[ωB97M-V//ωB97X-D3(BJ)] gaseous MnCp(CO)(OH2), name: aqua(carbonyl)(cyclopentadienyl)manganese (remark: spin-contaminated): Mn 3d share of the extra electron's orbital in the fragmented anion = 38 %, C 2p share of the extra electron's orbital in the fragmented anion = 37 %, O 2p share of the extra electron's orbital in the fragmented anion = 21 %, share of the extra electron's orbital in the fragmented anion that lies outside the free atoms' occupied shells = 5 %, root-mean-square radius of the extra electron's orbital in the fragmented anion = 1.7 Å